Calculated properties

hexagonal La2O3 [P-3m1], Si-H pair (Si_{La}–H_{i}), charge +2, atom: Si with 4 O at 1.65 to 1.67 Å, part of the defect by HSE06 ΔSCF on r²SCAN geometries (remark: such values missed their lab check; the frozen core may make Si's shifts 10 to 20% too large) -> Si 2p binding energy minus that of silicon substituting for lanthanum in charge state +1 0.11 eV
Si3N4/Si(001) interface, Si atom (bonded to 1 N at 1.82 Å and 2 Si at 2.36 to 2.45 Å; 3.2 Å from the defect's centre; 1.0 Å into the Si from the interface) at an N vacancy with added H (charge 0; 0.3 Å into the amorphous Si3N4 from the interface) in a stack by r²SCAN ΔSCF on HSE06 geometries (remark: atoms' shifts narrowly missed their lab check; one small model of the interface; atoms move off their sites; the frozen core made Si's shifts 12% too large in test molecules) -> ΔBE(Si 2p) vs. the interior mean of defect-free Si 0.86 eV
ZrO2/SiO2/(001) Si heterostructure, Si atom (bonded to 1 O at 1.68 Å and 3 Si at 2.39 to 2.49 Å; 1.3 Å from the defect's centre; 0.3 Å into the Si from the Si/SiO2 interface at the channel's upper face) at an O vacancy (charge 0; 0.1 Å into the amorphous SiO2 from the Si/SiO2 interface at the channel's upper face) in a stack by r²SCAN ΔSCF on HSE06 geometries (remark: atoms' shifts narrowly missed their lab check; one small model of the interface; the frozen core made Si's shifts 12% too large in test molecules) -> Si 2p BE shift vs. the same atom without the defect -0.69 eV
nitrided SiO2 on the polar faces of 4H-SiC, Si atom (bonded to 1 H at 1.46 Å, 2 O at 1.62 to 1.65 Å and 1 N at 1.72 Å; bonded to the added H; 1.8 Å into the amorphous SiO2 from the interface at the Si face (0001) of 4H-SiC) at an O vacancy with added 2 H (charge 0; 1.3 Å into the amorphous SiO2 from the interface at the Si face (0001) of 4H-SiC) in a stack by HSE06 ΔSCF (remark: atoms' shifts narrowly missed their lab check; one small model of the interface; the frozen core made Si's shifts 12% too large in test molecules; includes this model's interface dipole) -> Si 2p BE shift (reference: mean peak position inside defect-free 4H-SiC) 1.26 eV
Si4O5N2 on Si(001), Si atom (bonded to 1 O at 1.68 Å and 3 Si at 2.32 to 2.36 Å; bonded to the added O; 1.0 Å into the Si from the interface) at a Si dangling bond (backed by three Si, a centre of the Pb family) with added OH (charge 0; 0.7 Å into the Si from the interface) in a stack by PBEsol ΔSCF on HSE06 geometries (remark: atoms' shifts narrowly missed their lab check; one small model of the interface; the frozen core made Si's shifts 12% too large in test molecules) -> Si 2p BE shift vs. the same atom without the defect 0.63 eV, initial-state part of the defect-induced Si 2p BE shift (same atom, with vs. without the defect) 0.52 eV, Si 2p chemical shift due to final-state effects, relative to the same atom in the defect-free system 0.11 eV
SiO2 on Si(001) under 1.5% biaxial compression, Si atom (bonded to 4 Si at 2.33 to 2.34 Å; 2.6 Å from the defect's centre; 8.9 Å into the Si from the other interface) at interstitial H (charge -1; 9.0 Å into the Si from the interface) in a stack by r²SCAN ΔSCF on HSE06 geometries (remark: atoms' shifts narrowly missed their lab check; one small model of the interface; the frozen core made Si's shifts 12% too large in test molecules) -> ΔBE(Si 2p) vs. the interior mean of defect-free Si -0.56 eV
Si3N4/Al0.25Ga0.75N (polar faces), Si atom (bonded to 1 H at 1.42 Å and 3 N at 1.76 to 1.79 Å; 2.7 Å from the defect's centre; 2.2 Å into the amorphous Si3N4 from the interface at the metal face (0001) of Al0.25Ga0.75N) at interstitial H (charge -1; 0.9 Å into the amorphous Si3N4 from the interface at the metal face (0001) of Al0.25Ga0.75N) in a stack by HSE06 ΔSCF (remark: atoms' shifts narrowly missed their lab check; one small model of the interface; a bond of the stack has broken; the frozen core made Si's shifts 12% too large in test molecules) -> E_B − ⟨E_B⟩ for Si 2p (average taken inside the amorphous Si3N4 without the defect) -1.30 eV
SiO2 on the Si3N4 substrate, Si atom (bonded to 1 O at 1.65 Å, 2 N at 1.72 to 1.73 Å and 1 Si at 2.30 Å; 1.4 Å from the defect's centre; 1.2 Å into the amorphous Si3N4 from the interface) at an O vacancy (charge 0; 0.2 Å into the amorphous SiO2 from the interface) in a stack by PBEsol ΔSCF on HSE06 geometries (remark: atoms' shifts narrowly missed their lab check; one small model of the interface; the frozen core made Si's shifts 12% too large in test molecules) -> E_B − ⟨E_B⟩ for Si 2p (average taken inside the amorphous Si3N4 without the defect) -0.32 eV, initial-state contribution to the Si 2p core-level shift relative to the mean line position inside defect-free amorphous Si3N4 -0.39 eV, total minus initial-state Si 2p BE shift, both measured from the mean line inside the amorphous Si3N4 with the defect absent 0.07 eV
HfO2/nitrided SiO2/Si(001), Si atom (bonded to 1 F at 1.60 Å, 1 O at 1.64 Å and 2 Si at 2.35 Å; bonded to the added F; 0.5 Å into the Si from the Si/SiO2 interface at the channel's lower face) at a Si dangling bond (backed by two Si and one O) with added F (charge 0; 0.2 Å into the amorphous SiO2 from the Si/SiO2 interface at the channel's lower face) in a stack by r²SCAN ΔSCF on HSE06 geometries (remark: atoms' shifts narrowly missed their lab check; one small model of the interface; the frozen core made Si's shifts 12% too large in test molecules) -> Si 2p BE shift vs. the same atom without the defect 0.84 eV
HfO2/SiO2 on Si0.75Ge0.25(001) strained to Si, Si atom (bonded to 1 H at 1.48 Å, 2 Si at 2.35 Å and 1 Ge at 2.39 Å; bonded to the added H; 1.6 Å into the Si0.75Ge0.25 from the Si0.75Ge0.25/SiO2 interface at the channel's upper face) at a Si vacancy with added 2 H (charge -1; spin moment 1 μB; 2.5 Å into the Si0.75Ge0.25 from the Si0.75Ge0.25/SiO2 interface at the channel's upper face) in a stack by HSE06 ΔSCF (remark: atoms' shifts narrowly missed their lab check; one small model of the interface; the alloy is an ordered stand-in; the mean of any spin-split line; the frozen core made Si's shifts 12% too large in test molecules) -> Si 2p BE shift vs. the same atom without the defect -0.40 eV
HfSiO4 [I41/amd], P on Si's site, charge -1, atom: Si with 4 O at 1.67 to 1.71 Å and 1 P at 2.31 Å, 2.3 Å from the defect by r²SCAN ΔSCF (remark: such values missed their lab check; the frozen core may make Si's shifts 10 to 20% too large) -> Si 2p binding energy shift with respect to the pristine bulk -0.61 eV, initial-state component of the silicon 2p XPS chemical shift, referenced to the defect-free host -0.28 eV, core-hole screening component of the silicon 2p XPS chemical shift vs. the defect-free crystal -0.33 eV
2H-AlN, Ge-Si pair (Ge_{Al}–Si_{Al}), charge -2, atom: Si with 4 N at 1.65 to 1.81 Å, part of the defect by HSE06 ΔSCF on r²SCAN geometries (remark: such values missed their lab check; the frozen core may make Si's shifts 10 to 20% too large) -> Si 2p binding energy minus that of silicon substituting for aluminum in charge state +1 -1.90 eV
o-phase Hf0.5Zr0.5O2(100) on an amorphous SiO2 layer, Si atom (bonded to 4 O at 1.59 to 1.64 Å; 2.2 Å from the defect's centre; 1.5 Å into the amorphous SiO2 from the interface) at an O vacancy (charge +2; 0.6 Å into the amorphous SiO2 from the interface) in a stack by r²SCAN ΔSCF on HSE06 geometries (remark: atoms' shifts narrowly missed their lab check; one small model of the interface; the alloy is an ordered stand-in; includes a wider rearrangement of the stack; atoms move off their sites; the frozen core made Si's shifts 12% too large in test molecules) -> Si 2p BE shift vs. the same atom without the defect 0.45 eV
amorphous InGaZnO4 with an amorphous SiO2 overlayer, Si atom (bonded to 4 O at 1.59 to 1.65 Å; 2.5 Å from the defect's centre; 2.6 Å into the amorphous SiO2 from the interface) at interstitial O (charge 0; 1.6 Å into the amorphous SiO2 from the interface) in a stack by r²SCAN ΔSCF on HSE06 geometries (remark: atoms' shifts narrowly missed their lab check; one small model of the interface; the frozen core made Si's shifts 12% too large in test molecules) -> Si 2p BE shift vs. the same atom without the defect -0.30 eV
SiO2 on Si0.75Ge0.25(001) strained to Si, Si atom (bonded to 4 Si at 2.35 to 2.37 Å; 2.4 Å from the defect's centre; 2.0 Å into the Si0.75Ge0.25 from the interface) at a Si vacancy (charge -1; spin moment 1 μB; 3.4 Å into the Si0.75Ge0.25 from the interface) in a stack by r²SCAN ΔSCF on HSE06 geometries (remark: atoms' shifts narrowly missed their lab check; one small model of the interface; the alloy is an ordered stand-in; the mean of any spin-split line; atoms move off their sites; a bond of the stack has broken; the defect has rebonded away from its first site; the frozen core made Si's shifts 12% too large in test molecules) -> Si 2p BE shift vs. the same atom without the defect -0.49 eV
SiO2 on GaN(1-100), Si atom (bonded to 3 O at 1.57 to 1.85 Å and 1 N at 1.79 Å; 2.2 Å from the defect's centre; 0.7 Å into the amorphous SiO2 from the interface) at an O vacancy (charge +2; 1.4 Å into the amorphous SiO2 from the interface) in a stack by HSE06 ΔSCF (remark: atoms' shifts narrowly missed their lab check; one small model of the interface; the frozen core made Si's shifts 12% too large in test molecules; not converged with the cell's size) -> E_B − ⟨E_B⟩ for Si 2p (average taken inside the amorphous SiO2 without the defect) 1.38 eV
Si0.5Ge0.5 grown pseudomorphically on Si(001), Si atom (bonded to 2 Si at 2.37 to 2.50 Å and 1 Ge at 2.42 Å; 2.0 Å from the defect's centre; 2.1 Å into the Si0.5Ge0.5 from the interface) at a Ge vacancy (charge -1; spin moment 1 μB; 3.5 Å into the Si0.5Ge0.5 from the interface) in a stack by PBEsol ΔSCF on HSE06 geometries (remark: atoms' shifts narrowly missed their lab check; one small model of the interface; the mean of any spin-split line; includes a move of the unpaired electrons, which photoemission may not show; the frozen core made Si's shifts 12% too large in test molecules) -> Si 2p BE shift vs. the same atom without the defect -0.17 eV
Si2N2O/Si(001) interface, Si atom (bonded to 1 O at 1.67 Å and 3 N at 1.69 to 1.71 Å; 1.6 Å from the defect's centre; 1.4 Å into the amorphous Si2N2O from the interface) at an N vacancy (charge +1; 0.7 Å into the amorphous Si2N2O from the interface) in a stack by r²SCAN ΔSCF on HSE06 geometries (remark: atoms' shifts narrowly missed their lab check; one small model of the interface; atoms move off their sites; the frozen core made Si's shifts 12% too large in test molecules; includes this model's interface dipole) -> ΔBE(Si 2p) vs. the interior mean of defect-free Si 2.75 eV
Si3N4 on the polar faces of GaN, Si atom (bonded to 1 H at 1.48 Å and 4 N at 1.79 to 2.08 Å; bonded to the added H; 1.3 Å into the amorphous Si3N4 from the interface at the N face (000-1) of GaN) at interstitial H (charge -1; 1.0 Å into the amorphous Si3N4 from the interface at the N face (000-1) of GaN) in a stack by HSE06 ΔSCF (remark: atoms' shifts narrowly missed their lab check; one small model of the interface; the frozen core made Si's shifts 12% too large in test molecules) -> Si 2p BE shift vs. the same atom without the defect -1.26 eV
ZrSiO4 [I41/amd], F-N pair (F_{O}–N_{O}), charge 0, atom: Si with 2 O at 1.61 Å, 1 N at 1.62 Å and 1 F at 1.71 Å, 1.6 Å from the defect by HSE06 ΔSCF on r²SCAN geometries (remark: such values missed their lab check; the frozen core may make Si's shifts 10 to 20% too large) -> Si 2p binding energy shift with respect to the pristine bulk -0.04 eV
4H-SiC [P63mc], interstitial Ir, 4H polytype, charge +1, atom: Si with 3 C at 1.81 to 2.00 Å and 1 Ir at 2.18 Å, 2.2 Å from the defect by PBEsol ΔSCF on r²SCAN geometries (remark: such values missed their lab check; the frozen core may make Si's shifts 10 to 20% too large) -> Si 2p core-level shift relative to the same site in the perfect crystal 0.38 eV, Si 2p core-level binding energy shift relative to the average over Si sites in the perfect crystal 0.35 eV